Calculated properties

Q: What does r2SCAN+rVV10 give for Sr2BeAs2 (Ibam)?
A: The shear modulus is 33 GPa and the Young's modulus is 83 GPa.

Task: estimate the r2SCAN result for TaNi4Pb (P4/nmm).
Answer: shear modulus 31 GPa and Young's modulus 83 GPa

Task: estimate the r2SCAN+rVV10 result for Bi3NiY2La2S (R3m).
Answer: shear modulus 40 GPa and Young's modulus 101 GPa

Task: estimate the r2SCAN result for CaYAlTiO6 (P21).
Answer: shear modulus 115 GPa and Young's modulus 290 GPa

Q: What does r2SCAN give for ZnRe2N4 (P63/mmc)?
A: The shear modulus is 95 GPa and the Young's modulus is 250 GPa.

Q: What does r2SCAN+U give for Ba16BeV7F48 (P-1)?
A: The shear modulus is 18 GPa and the Young's modulus is 46 GPa.

Q: What does r2SCAN+rVV10 give for Ca2Cs3F7 (P4/mmm)?
A: The shear modulus is 20 GPa and the Young's modulus is 53 GPa.

Q: What does PBEsol give for BaZn2As2O8 (R-3)?
A: The shear modulus is 36 GPa and the Young's modulus is 92 GPa.

Q: What does r2SCAN give for Cs2B6H6 (Fm-3m)?
A: The shear modulus is 5 GPa and the Young's modulus is 14 GPa.

Task: estimate the r2SCAN+rVV10 result for YB3O6 (P-1).
Answer: shear modulus 61 GPa and Young's modulus 157 GPa

Q: What does r2SCAN give for Nb2Ca4O9 (P21/c)?
A: The shear modulus is 73 GPa and the Young's modulus is 186 GPa.

Task: estimate the r2SCAN+rVV10 result for Zn3SnPN5 (P21).
Answer: shear modulus 88 GPa and Young's modulus 226 GPa

Q: What does r2SCAN give for Ni5Pd4 (C2/m)?
A: The shear modulus is 65 GPa and the Young's modulus is 173 GPa.

Q: What does r2SCAN give for Ra2PoO4 (I4/mmm)?
A: The shear modulus is 44 GPa and the Young's modulus is 114 GPa.

Task: estimate the r2SCAN result for GaAsO4 (P-421m).
Answer: shear modulus 125 GPa and Young's modulus 317 GPa

Task: estimate the r2SCAN result for PdNi3 (P4/mmm).
Answer: shear modulus 80 GPa and Young's modulus 213 GPa